{"formula": "dissociation of adsorbed CH3OH into adsorbed CH2OH and H on the Ru(0001) surface precovered with 1.9 MeCp ligands per nm²", "case": "1.59 nm² surface supercell", "xc": "RPBE//rev-vdW-DF2", "remark": "the clean surface's cell may differ in width", "change in apparent activation energy relative to the clean surface, both measured from the gas phase [eV]": 0.19}